Computed values

We ran r2SCAN+U on AgNiGaF6 [P-31c, trigonal] and found that its first moment of the normalized silver partial phonon density of states is 83 cm-1, its first moment of the normalized nickel partial phonon density of states is 232 cm-1, its first moment of the normalized gallium partial phonon density of states is 253 cm-1 and its first moment of the normalized fluorine partial phonon density of states is 310 cm-1. When conduction electrons in WO3 [P212121, orthorhombic] is calculated with r2SCAN+SOC, the largest ratio of power factor to scattering time at 300 K is 13 ×10¹⁰ W/(m K² s), the largest ratio of power factor to scattering time at 600 K is 31 ×10¹⁰ W/(m K² s) and the largest ratio of power factor to scattering time at 900 K is 62 ×10¹⁰ W/(m K² s). We ran r²SCAN on WC-type TaN (at 600 K) and found that its size of cubic forces relative to harmonic forces in per cent for classical thermal motion is 12, its percentage contribution of four-phonon processes to the scattering of heat-carrying phonons is 33 and its percentage of lattice thermal conductivity from wave-like tunnelling is 0.00. We ran r2SCAN+U on FeAs2O6 [C2/m, monoclinic] (at 600 K) and found that its median velocity of phonons carrying heat along the worst-conducting direction is 2.4 km s⁻¹ and its median heat-carrier lifetime in the least thermally conductive direction is 6.3 ps. We ran r2SCAN+U on La2CuFeO6 [R-3] and found that its root-mean-square displacement of La along one axis at 0 K is 0.034 angstrom, its root-mean-square displacement of Cu along one axis at 0 K is 0.034 angstrom, its root-mean-square displacement of Fe along one axis at 0 K is 0.036 angstrom and its root-mean-square displacement of O along one axis at 0 K is 0.060 angstrom. When PtGeSe4 [C2/m] is calculated with HSE06+SOC, the intrinsic conductivity normalised by the relaxation time τ at 600 K is 0.00084 ×10¹⁸ per Ω m s and the intrinsic conductivity normalised by the relaxation time τ at 900 K is 0.033 ×10¹⁸ per Ω m s. We ran r2SCAN+rVV10 on Rb3Cu2Cl7 [Ccce] and found that its net spin moment is 0.00 μ_B/atom. We ran r2SCAN+U on ZnMn2GaO6 [P1, triclinic] and found that its vibrational Helmholtz free energy at 50 K is 69 meV atom⁻¹, its vibrational Helmholtz free energy at 100 K is 68 meV atom⁻¹, its vibrational Helmholtz free energy at 200 K is 61 meV atom⁻¹, its vibrational Helmholtz free energy at 298 K is 47 meV atom⁻¹, its vibrational Helmholtz free energy at 600 K is -31 meV atom⁻¹ and its vibrational Helmholtz free energy at 1000 K is -190 meV atom⁻¹. We ran r²SCAN on Sr2Cu(SeO3)2Cl2 [P21/c, monoclinic] (remark: without LO-TO splitting) and found that its highest Γ-point phonon frequency is 852 cm-1. When CdSb2O6 [P-31m, trigonal] (at 300 K) is calculated with r²SCAN, the lattice thermal conductivity is 9.6 W/m-K, the lattice contribution to thermal conductivity in the isotopically pure limit is 9.7 W/m-K, the polycrystalline lattice thermal conductivity (100 nm grain size) is 6.3 W/m-K, the lattice thermal diffusivity (D_lat) is 4.0 mm²/s, the isochoric heat capacity per unit volume is 2.38 MJ/(m³ K) and the Cv-weighted anharmonic phonon linewidth as % of frequency is 1.1. When GaAlVF6 [P312, trigonal] is calculated with r2SCAN+U, the specific heat capacity at constant volume cV (T = 298 K) is 0.705 J/g·K. When NaFeCl4 [P212121, orthorhombic] is calculated with r2SCAN+U+rVV10, the net spin moment is 0.00 μ_B/atom. When conduction electrons in YAl3C3 [P63/mmc, hexagonal] is calculated with r2SCAN+SOC (remark: The undoped crystal's own electrons and holes change the coefficient by 10 μV/K or more up to 10¹⁸ per cm³ at 300 K, up to 10¹⁹ at 600 K and up to 10²⁰ at 900 K, and the second set's often at heavier doping and lower temperature too. Those values hang on the gap, and on giving electrons and holes the same relaxation time. r2SCAN usually makes a gap too narrow. HSE06 gives these bands a gap of 0.60 eV), the absolute Seebeck coefficient S(T = 300 K) at doping level N = 1e+18 cm⁻³ is -432 μV K⁻¹, the absolute Seebeck coefficient S(T = 300 K) at doping level N = 1e+19 cm⁻³ is -278 μV K⁻¹, the absolute Seebeck coefficient S(T = 300 K) at doping level N = 1e+20 cm⁻³ is -110 μV K⁻¹ and the absolute Seebeck coefficient S(T = 300 K) at doping level N = 1e+21 cm⁻³ is -33 μV K⁻¹. When SrNiC2 [Amm2, orthorhombic] is calculated with r²SCAN (remark: may be too low, without LO-TO splitting), the ω_max is 1519 cm-1. We ran r²SCAN on Sr7Y6SF30 [R-3] and found that its ω_max is 475 cm-1, its ωLO,max at Γ is 475 cm-1, its mean vibrational frequency is 242 cm-1, its Debye temperature θD from the average phonon frequency is 465 K, its widest phononic band gap is 29 cm-1 and its vibrational energy at 0 K is 45.1 meV atom⁻¹. When free holes in wurtzite CdO is calculated with HSE06+SOC, the absolute Seebeck coefficient S(T = 600 K) at doping level N = 1e+18 cm⁻³ is 710 μV K⁻¹, the absolute Seebeck coefficient S(T = 600 K) at doping level N = 1e+19 cm⁻³ is 512 μV K⁻¹, the absolute Seebeck coefficient S(T = 600 K) at doping level N = 1e+20 cm⁻³ is 317 μV K⁻¹ and the absolute Seebeck coefficient S(T = 600 K) at doping level N = 1e+21 cm⁻³ is 144 μV K⁻¹.